Calculated properties

Task: estimate the r2SCAN+rVV10 result for rhombohedral WVTe4 (tungsten vanadium telluride) (R3m) (on the lattice of WMoTe4).
Answer: magnetic moment per atom 0.17 μ_B/atom

Task: estimate the HSE result for rhombohedral Cu2YBiO6 (copper yttrium bismuth oxide) (R3) (remark: doubtful).
Answer: magnetic moment per atom 0.00 μ_B/atom

Experimentally, Fe3Ge (Pm-3m) has a saturation moment per atom of 1.65 μB (cubic L1_2 (ε1), 0 K).
Q: What does GGA-PBEsol give for L12 Fe3Ge?
A: The magnetic moment per atom is 1.56 μ_B/atom.

Q: What does r²SCAN give for elpasolite CuKCs2F6 (-0.8% biaxial strain in the (111) plane)?
A: The magnetic moment per atom is 0.20 μ_B/atom.

Task: estimate the HSEsol result for B2 CoSi.
Answer: magnetic moment per atom 0.48 μ_B/atom

Q: What does HSE give for monoclinic Ni4LiCu intermetallic (P2/m)?
A: The magnetic moment per atom is 0.51 μ_B/atom.

Q: What does r²SCAN give for tetragonal Zn2FeMnY4C2 (I4/mmm)?
A: The magnetic moment per atom is 0.19 μ_B/atom.

Q: What does rVV10+SOC give for monoclinic Sn3VS5Se3 (Pm)?
A: The magnetic moment per atom is 0.05 μ_B/atom.